First-principles data

## Ag1 Pd1 Pt1 Sc1 [Pmmm]
r²SCAN results
mean interband ε2 from 800 to 2500 nm: 26

## Fe1 Mo1 Ni1 Rh1 [I-4m2]
r²SCAN results
mean interband ε2 from 800 to 2500 nm: 49

## VCr4Al [P4/mmm]
r²SCAN results
mean interband ε2 from 800 to 2500 nm: 15

## Pd4PtAu4 [I4/mmm]
r²SCAN results
mean interband ε2 from 800 to 2500 nm: 37

## Sb1 Se4 Ta1 [C2/m]
r2SCAN+rVV10 results
mean interband ε2 from 800 to 2500 nm: 16

## Ga2 N1 O1 Sc6 [Fm-3m]
r²SCAN results
mean interband ε2 from 800 to 2500 nm: 8.5

## Cu5 Pt6 Sc1 [P2/m]
r²SCAN results
mean interband ε2 from 800 to 2500 nm: 45

## TiNbNi2Si4 [P4mm]
r²SCAN results
mean interband ε2 from 800 to 2500 nm: 34

## Hf1 Ni1 Pt1 Zn1 [I-4m2]
r²SCAN results
mean interband ε2 from 800 to 2500 nm: 37

## Pd2Ag3 [P4/mmm]
r²SCAN results
mean interband ε2 from 800 to 2500 nm: 24

## Au1 Pd2 Rh1 [R-3m]
r²SCAN results
mean interband ε2 from 800 to 2500 nm: 52

## Al2 Hf1 Ir3 [P4/mmm]
r²SCAN results
mean interband ε2 from 800 to 2500 nm: 9.4

## ZrCu4Si2 [P42/mnm]
r²SCAN results
mean interband ε2 from 800 to 2500 nm: 37

## ScNi6As4 [P-6m2]
r²SCAN results
mean interband ε2 from 800 to 2500 nm: 37

## Ga6 Mg1 Ni1 [R-3m]
r²SCAN results
mean interband ε2 from 800 to 2500 nm: 83

## Ge1 Ta1 V1 [P-62m]
r²SCAN results
mean interband ε2 from 800 to 2500 nm: 32

## Ga3 Hf5 [P63/mcm]
r²SCAN results
mean interband ε2 from 800 to 2500 nm: 27

## Br3 La6 P1 Si2 [C2/m]
r2SCAN+rVV10 results
mean interband ε2 from 800 to 2500 nm: 7.3

## Y1 Zn12 [I4/mmm]
r²SCAN results
mean interband ε2 from 800 to 2500 nm: 42

## La1 Nb6 Sn6 [Immm]
r²SCAN results
mean interband ε2 from 800 to 2500 nm: 42

## Y2Pd3Ag2 [C2/m]
r²SCAN results
mean interband ε2 from 800 to 2500 nm: 29

## Cu1 P3 W2 [C2/m]
r²SCAN results
mean interband ε2 from 800 to 2500 nm: 39

## Au2 Mg1 Pd3 [Cmmm]
r²SCAN results
mean interband ε2 from 800 to 2500 nm: 24

## Ag9 Ba1 Pd3 [C2/m]
r²SCAN results
mean interband ε2 from 800 to 2500 nm: 33